## α-cristobalite GeO₂ (space group P4₁2₁2, #92), F_{O} center, 1 in 16
r2SCAN results
total spin moment m_s of the cell: 1 Bohr magnetons
largest atomic spin magnetic moment: 0.137 Bohr magnetons

## Al₃As₂Sb (space group I4̄m2, #119), Vac_{Al}⁰ center (next to 4 As), 54-atom cell
r2SCAN results
remark: doubtful: the moment doesn't fit the electron count, so bands are partly filled on this k-mesh
total spin moment m_s of the cell: 1.25 Bohr magnetons
largest atomic spin magnetic moment: 0.120 Bohr magnetons